crystal, space group, case, method, "calculated band gap with spin-orbit coupling, negative for an overlap [eV]"
rhodium diarsenide (RhAs2), P21/c, "temperature: 300, doping: 20", r2SCAN's bands with HSE06's correction to the gap (with spin-orbit coupling), 0.69
orthorhombic barium disilicide, -, "temperature: 300, doping: 20", r2SCAN's bands with HSE06's correction to the gap (with spin-orbit coupling), 1.28
half-Heusler PtTiGe, -, "temperature: 300, doping: 20", r2SCAN's bands with HSE06's correction to the gap (with spin-orbit coupling), 1.47